First-principles data

| crystal | symmetry | case | functional | mean atomic volume [Å³ per atom] |
|---|---|---|---|---|
| Ag2LaYSe4 | P2/m | - | MACE-MPA-0 (machine-learned potential) | 25.6 |
| HfPdCu | P4/nmm | - | TM | 15.7 |
| Ge2C | I4_1/amd | - | DFT (PBEsol) | 15.1 |
| BaPt4Cd | F-43m | (001) in-plane biaxial strain of +1% | PET-MAD-S 1.6 (machine-learned potential) | 19.7 |
| PbSi4C | Imm2 | -3.6% uniaxial strain along [010] | DFT-LDA | 18.4 |
| ordered Cd0.5Hg0.5S0.5Te0.5 | R3m | (10-10) in-plane biaxial strain of -2.4% | DFT (PBEsol) | 28.8 |
| In5GaP5Sb | Pmm2 | - | DFT (PBEsol) | 25.8 |
| Ag3SO4F | P-43m | external pressure of 16 GPa | r2SCAN meta-GGA | 12.0 |